Calculated properties

r2SCAN predicts that the GdNiGe3(131) surface (Cmmm, No. 65) (NiGe3 termination above 2 Gd) has an electron work function of 4.0 eV.
r2SCAN predicts that the Cu3Si(112) surface (I4/mmm, No. 139) (Cu3Si termination above Cu3Si) has an electron work function of 4.9 eV.